Calculated properties

We ran HSE06 (partly with r2SCAN force constants) + T-matrix and Boltzmann transport on C on O's site in alpha-Al2O3 [R-3c] (charge -1, 1 unpaired electron, no free-carrier scattering, 1e20 defects/cm³, averaged over directions) (remark: the same calculation in r2SCAN missed its lab check on dopants that give free carriers; the defect's scattering is probably a little low; leaves out scattering by the defect's spin or reorientation) and found that its phononic thermal conductivity k_ph at 200 K is 64.8 W m-1 K-1, its phononic thermal conductivity k_ph at 400 K is 24.4 W m-1 K-1 and its phononic thermal conductivity k_ph at 600 K is 15.7 W m-1 K-1.
We ran HSE06 (partly with r2SCAN force constants) + T-matrix and Boltzmann transport on F on P's site in zinc-blende GaP [F-43m] (neutral, F relaxed off the site, like an interstitial beside a vacancy, 1e20 defects/cm³) (remark: the same calculation in r2SCAN missed its lab check) and found that its phononic thermal conductivity k_ph at 200 K is 47.4 W m-1 K-1, its phononic thermal conductivity k_ph at 400 K is 27.0 W m-1 K-1 and its phononic thermal conductivity k_ph at 600 K is 19.8 W m-1 K-1.